Simulation summary

With rev-vdW-DF2, we obtain for the reaction MoO(PhEt)* → MoO* + PhEt* on Mo(110) (PhEt: ethylbenzene) (remark: the saddle has no imaginary mode on a rigid slab) a stretched Mo-C bond length in the TS geometry (bond breaking) of 3.30 Å, a Q_ads^TS (Bader, net) of -1.65 e and a zero-point energy correction to the forward activation energy of -0.01 eV.